Calculations on the reaction MoF6(g) + (CH3)2NNH2(g) → Mo(s) + 2 HCN(g) + 6 HF(g) with ωB97M(2) with measured sublimation enthalpies (remark: the same calculation in ωB97M-V missed its lab check) yield a ΔH(298 K) of reaction of 1.80 eV.